formula & case & functional & remark & result \\
\hline
unsupported 3-cation-layer ZrO2 (101) slab cleaved from the tetragonal P42/nmc phase & indices in the a, b, c = 3.6, 3.6, 5.2 Å setting, adsorbate-free & LDA on r2SCAN+rVV10 geometries & not checked against measurements & surface energy (mean of both faces) 1.41 J/m²; energy relative to the bulk monoclinic (P21/c) phase 720.0 meV per cation; energy of the crystal that it was cut from relative to the bulk monoclinic (P21/c) phase 54.7 meV per cation; magnitude of the difference between its faces' vacuum levels 0.00 eV \\
the gas-phase reaction SiF3(Me-amd) → SiF2(Me-amd) + F & Me-amd: N,N'-dimethylacetamidinato & a collision-limit estimate on ωB97M-V//PBE0-D3(BJ) & not checked against measurements & log10 of an upper bound on the high-pressure rate constant in s⁻¹ (200 °C) -56.5; log10 of an upper bound on the high-pressure rate constant in s⁻¹ (300 °C) -43.5; log10 of an upper bound on the high-pressure rate constant in s⁻¹ (400 °C) -34.3 \\
bilayer of a-Al2O3 on top of a-SiO2 & Al atom (bonded to 1 H at 1.68 Å and 4 O at 1.79 to 1.96 Å; bonded to the added H; 1.6 Å into the amorphous Al2O3 from the interface) at interstitial H (charge -1; 2.2 Å into the amorphous Al2O3 from the interface) in a stack & PBEsol ΔSCF on HSE06 geometries & atoms' shifts narrowly missed their lab check; one small model of the interface; includes a wider rearrangement of the stack; the frozen core made Al's shifts 12% off in test molecules & core-level Al 2p binding-energy shift (relative to the same atom without the defect) -0.78 eV; initial-state part of the Al 2p shift (relative to the same atom without the defect) -0.54 eV; final-state (screening) part of the Al 2p shift (relative to the same atom without the defect) -0.24 eV \\
removal of NC4H8 from gaseous GeCl3(NC4H8) to leave GeCl3 & ligand: pyrrolidino & r2SCAN-D4//ωB97X-D3(BJ) & not checked against measurements & bond dissociation energy at 0 K 2.72 eV \\
α-cristobalite SiO2(101) with 4.9 single silanols per nm² & O atom (in C7H19HfN2O; bonded to C and Hf; accepting an H bond from O) of the adsorbed product of the step O-Hf(NEtMe)3* + MeOH → O-Hf(NEtMe)2(OMe)* + HNEtMe (earlier: Hf(NEtMe)4 binds at O-H and loses NEtMe as HNEtMe), coverage 0.61 per nm² & PBEsol ΔSCF on r2SCAN+rVV10 geometries & not checked against measurements; the product may have lower forms & core-level O 1s binding-energy shift (relative to O bonded to H and C in gaseous MeOH) -2.29 eV \\
α-Al2O3(0001) (hydroxylated, bridging OH: 15.3 nm⁻²) & loss peak (mostly the O-H stretch of OH bonded to two Al; the lower in wavenumber of 2 such) in the infrared difference spectrum (after less before, reacting groups only, field normal to the surface, 20 cm-1 line width) of the step O-H* + HfCl4 → O-HfCl3* + HCl, cell covering 1.4 square nanometres & r2SCAN+rVV10 & such values missed their lab check in r2SCAN+rVV10; the product may have lower forms & harmonic wavenumber 3806 cm-1 \\
interstitial metal atom, Cd, in organosilicate low-k dielectric (SiCOH) with [CH3]/[Si] = 2/3 & EF = Eg/2 above the VBM & r2SCAN+rVV10 on r2SCAN geometries & not checked against measurements; the glass is a bond-switching model; no lower charge was tried & most stable charge state 0.00 e \\
the gas-phase dissociative ionization e⁻ + InCl3(thf) → InCl3⁺ + THF + 2 e⁻ & thf: tetrahydrofuran & r2SCAN-D4//ωB97X-D3(BJ) & not checked against measurements & thermochemical threshold energy at 0 K 11.94 eV \\
reaction RuCl2(CO)3(g) + Si2H6(g) → Ru(SiH3)Cl(CO)3(g) + SiH3Cl(g) & - & ωB97M-V//ωB97X-D3(BJ) & not checked against measurements & reaction enthalpy at 298 K -128.1 kJ/mol; Gibbs energy of reaction at 100 °C and 1 bar -128.1 kJ/mol; Gibbs energy of reaction at 200 °C and 1 bar -127.5 kJ/mol; Gibbs energy of reaction at 300 °C and 1 bar -126.7 kJ/mol; Gibbs energy of reaction at 400 °C and 1 bar -125.8 kJ/mol \\
Si,C-codoped wurtzite Al0.67Sc0.33N with 8.33% of the cation sites occupied by Si and 8.33% of the anion sites by C & unstressed, disorder represented by a single Al28Sc16Si4C4N44 quasirandom cell & DFT-PBEsol & - & longitudinal sound speed along c at open circuit 8.60 km/s \\
vacant O site with 2 of the surrounding O atoms replaced by 2 N near the SiO2/InGaZnO4 interface (both amorphous, model 2) & at a depth of 6.6 Å in amorphous InGaZnO4 from interface 1 & DFT-HSE06 & one site in one model; one charge is only metastable; the glass itself may hold the carrier; the defect moves or rebonds away from this site; an unsure charge correction; this method missed its lab check & transition level above valence band of amorphous InGaZnO4 (+2/0) 2.77 eV \\
gas-phase dissociation HfCl3(NMe2) → HfCl2(NMe2) + Cl & - & r2SCAN-D4//ωB97X-D3(BJ) & not checked against measurements & bond dissociation energy at 0 K 5.29 eV \\
*CH3CO + *O → *CH2CO + *OH on Ni(111) & - & r2SCAN+rVV10//rev-vdW-DF2 & the same calculation in rev-vdW-DF2 missed its lab check; the barrier may be too low, as DFT didn't follow the whole path & activation barrier from the separately adsorbed reactants 0.98 eV \\
gaseous VOBr & name: bromooxovanadium & ωB97X-D3(BJ) & - & Hirshfeld charge on the V atom 0.64 e; Hirshfeld charge on the O atom -0.36 e; Hirshfeld charge on the Br atom -0.27 e; Hirshfeld spin population on the V atom 2.14; Hirshfeld spin population on the O atom -0.15; Hirshfeld spin population on the Br atom 0.02 \\
SiF3I_ads → SiF2I_ads + F_ads step on the Ru/Si-terminated surface of CsCl-type RuSi(110) & - & optB88-vdW//rev-vdW-DF2 & not checked against measurements & reaction energy (each species adsorbed separately) -0.85 eV \\
loss of a single Cl ligand (Al(acac)Cl2* → Al(acac)Cl* + Cl*) on IrAl(110) with mixed Al/Ir termination & acac: acetylacetonate & harmonic transition-state theory on rev-vdW-DF2 & this method missed its lab check on barriers & log10 of the forward rate constant in s⁻¹ (200 °C) 9.0; log10 of the forward rate constant in s⁻¹ (300 °C) 9.7; log10 of the forward rate constant in s⁻¹ (400 °C) 10.1; log10 of the backward rate constant in s⁻¹ (300 °C, per site at unit coverages) 6.5; log10 of the reaction probability per collision from the gas (300 °C) 0.0 \\